Simulation summary

Compound  Symmetry  System  Method  Remark  Result
YMnNi4  F-43m  -  PBEsol+DMFT  -  largest persistent d-electron local moment in the paramagnet 3.858 Bohr magnetons; largest equal-time local magnetic moment of any d shell 3.953 Bohr magnetons
ε-FeSi  P2$_1$3, No. 198  substitutional vanadium impurity at the Fe site, substitution level 1/16  PBEsol+DMFT  -  largest persistent d-electron local moment in the paramagnet 0.366 Bohr magnetons; largest equal-time local magnetic moment of any d shell 1.835 Bohr magnetons
MnBiS2Br  C2/m  neutral Bi-on-S antisite (3-fold site), 30-atom cell  PBEsol+DMFT  not the ground state  largest persistent d-electron local moment in the paramagnet 4.832 Bohr magnetons; largest equal-time local magnetic moment of any d shell 4.849 Bohr magnetons
ZrCrCN  R3m, No. 160  neutral missing N atom (V$_\text{N}$), cell size N$_{atoms}$ = 28  PBEsol+DMFT  not the ground state  largest persistent d-electron local moment in the paramagnet 2.515 Bohr magnetons; largest equal-time local magnetic moment of any d shell 2.902 Bohr magnetons
CrMo$_7$N$_8$  P3m1, No. 156  substitutional Bi impurity at the Mo site (Bi$_\text{Mo}$) (site 3 of 3), substitution level 1/14  PBEsol+DMFT  -  largest persistent d-electron local moment in the paramagnet 1.100 Bohr magnetons; largest equal-time local magnetic moment of any d shell 2.145 Bohr magnetons
Co$_3$Mn  P$\bar{6}$m2, No. 187  neutral missing Mn atom (V$_\text{Mn}$), cell size N$_{atoms}$ = 36  PBEsol+DMFT  -  largest persistent d-electron local moment in the paramagnet 0.635 Bohr magnetons; largest equal-time local magnetic moment of any d shell 2.211 Bohr magnetons
Al$_2$Rh$_2$FeMnTi$_2$  P$\bar{4}$m2, No. 115  neutral missing Rh atom (V$_\text{Rh}$) (site 1 of 2), cell size N$_{atoms}$ = 32  PBEsol+DMFT  -  largest persistent d-electron local moment in the paramagnet 1.589 Bohr magnetons; largest equal-time local magnetic moment of any d shell 2.366 Bohr magnetons
TiW$_2$Si$_2$C$_5$  P3m1, No. 156  neutral missing W atom (V$_\text{W}$) (site 1 of 2), cell size N$_{atoms}$ = 40  PBEsol+DMFT  -  largest persistent d-electron local moment in the paramagnet 0.076 Bohr magnetons; largest equal-time local magnetic moment of any d shell 1.468 Bohr magnetons
CoCsS$_2$  Immm, No. 71  -  PBEsol+DMFT  -  largest persistent d-electron local moment in the paramagnet 0.715 Bohr magnetons; largest equal-time local magnetic moment of any d shell 1.678 Bohr magnetons
CrN2  P-6m2  (11-20) surface, 8.0 Å film  PBEsol+DMFT  -  largest persistent d-electron local moment in the paramagnet 2.881 Bohr magnetons; largest equal-time local magnetic moment of any d shell 3.217 Bohr magnetons
Mn2Zn5  C2/c  (100) surface, 11.7 Å film  PBEsol+DMFT  not the ground state  largest persistent d-electron local moment in the paramagnet 3.276 Bohr magnetons; largest equal-time local magnetic moment of any d shell 3.439 Bohr magnetons
CoRu$_3$  P6$_3$/mmc, No. 194  (0001) face, 4.2 Å thick film  PBEsol+DMFT  -  largest persistent d-electron local moment in the paramagnet 0.603 Bohr magnetons; largest equal-time local magnetic moment of any d shell 1.631 Bohr magnetons; quasiparticle mass enhancement factor m*/m$_b$ 1.548
Ba2LaFeO6  Fm-3m  Sc substituting for La, 1 in 4  PBEsol+DMFT  -  largest persistent d-electron local moment in the paramagnet 2.949 Bohr magnetons; largest equal-time local magnetic moment of any d shell 3.202 Bohr magnetons
Ni$_3$Ta  -  thin film exposing the (0001) face, slab thickness of about 13 Å  PBEsol+DMFT  -  largest persistent d-electron local moment in the paramagnet 0.032 Bohr magnetons; largest equal-time local magnetic moment of any d shell 1.038 Bohr magnetons; quasiparticle mass enhancement factor m*/m$_b$ 1.152
NiCsC$_2$N$_2$Cl  I4/mmm, No. 139  -  PBEsol+DMFT  -  largest persistent d-electron local moment in the paramagnet 1.791 Bohr magnetons; largest equal-time local magnetic moment of any d shell 1.863 Bohr magnetons
PbCoIrO$_6$  P312, No. 149  neutral F interstitial defect (F$_\text{i}$), cell size N$_{atoms}$ = 27  PBEsol+DMFT  -  largest persistent d-electron local moment in the paramagnet 0.051 Bohr magnetons; largest equal-time local magnetic moment of any d shell 1.253 Bohr magnetons